Calculated properties

Calculations on Ir(EtCp)(CO)2 + CH3 → Ir(cyclo[C(CHCH3)CHCHCHCH])(CO)2 + CH4 in the gas phase with PBE0-D3(BJ)//ωB97X-D3(BJ) (remark: the same calculation in ωB97M-V missed its lab check on transition metals' reaction enthalpies) yield a heat of reaction ΔH at 298 K of -72.9 kJ/mol.
With PBE0-D3(BJ)//ωB97X-D3(BJ), we obtain for the gas-phase ligand exchange MoCp2Cl2 + AlH3 → MoHCpCl2 + AlH2Cp (remark: not checked against measurements) a heat of reaction ΔH at 298 K of 27.6 kJ/mol.
Calculations on the gas-phase conversion of SiH(CH3)(OH)2 to SiH(OH)3 via protonolysis by H2O with release of CH4 with PW6B95-D3(BJ)//ωB97X-D3(BJ) yield a heat of reaction ΔH at 298 K of -115.8 kJ/mol.
With r²SCAN-D4//ωB97X-D3(BJ), we obtain for the gas-phase protolysis MoO2(acac)2 + CH3CH(CH3)OH → MoO2(CH3CH(CH3)O)(acac) + Hacac (Hacac: acetylacetone (enol), acac: acetylacetonate) (remark: the same calculation in ωB97M-V missed its lab check on transition metals' reaction enthalpies) a heat of reaction ΔH at 298 K of 15.9 kJ/mol.
Calculations on the gas-phase ligand exchange SiBr4 + AlI3 → SiBr3I + AlBrI2 with PBE0-D3(BJ)//ωB97X-D3(BJ) (remark: not checked against measurements) yield a heat of reaction ΔH at 298 K of 1.7 kJ/mol.
With CCSD(T)//ωB97X-D3(BJ), we obtain for the gas-phase conversion of SiBr4 to SiBr3OCH(CH3)2 via protonolysis by CH3CH(CH3)OH with release of HBr a heat of reaction ΔH at 298 K of -43.2 kJ/mol.
Calculations on the gas-phase oxidative addition PtCl2(CO) + PH3 → PtH(PH2)Cl2(CO) with r²SCAN-D4//ωB97X-D3(BJ) (remark: the same calculation in ωB97M-V missed its lab check on transition metals' reaction enthalpies; a species has a lower, rearranged form; the bond is only partly broken in the product) yield a heat of reaction ΔH at 298 K of -93.4 kJ/mol.
Calculations on the gas-phase reaction Mo(CO)5 + Si(OH)(CH3)(OSiH3)2 → MoH(OSi(CH3)(OSiH3)2)(CO)5 (second reactant: a molecular model of a silanol beside a methyl; surface modeled: a low-k organosilicate) with PW6B95-D3(BJ)//ωB97X-D3(BJ) (remark: not checked against measurements; the path may end in a higher isomer of the product) yield a heat of reaction ΔH at 298 K of -11.6 kJ/mol.
Calculations on the exchange reaction In(CH3)3(g) + TiCl4(g) → In(CH3)2Cl(g) + Ti(CH3)Cl3(g) with r²SCAN-D4//ωB97X-D3(BJ) (remark: not checked against measurements) yield a heat of reaction ΔH at 298 K of -3.7 kJ/mol.
Calculations on the gas-phase ligand exchange GaF3 + Si(CH3)3(N(CH3)2) → Ga(N(CH3)2)F2 + SiF(CH3)3 with PBE0-D3(BJ)//ωB97X-D3(BJ) (remark: not checked against measurements) yield a heat of reaction ΔH at 298 K of -74.1 kJ/mol.
Calculations on the gas-phase protolysis MoCp2Cl2 + HCOOH → Mo(HCOO)CpCl2 + CpH with r²SCAN-D4//ωB97X-D3(BJ) (remark: the same calculation in ωB97M-V missed its lab check on transition metals' reaction enthalpies) yield a heat of reaction ΔH at 298 K of 19.2 kJ/mol.
Calculations on the gas-phase ligand swap Hf(N(CH3)2)4 + SiH2Cl2 → Hf(N(CH3)2)3Cl + SiH2ClN(CH3)2 with r²SCAN-D4//ωB97X-D3(BJ) (remark: not checked against measurements) yield a heat of reaction ΔH at 298 K of -96.9 kJ/mol.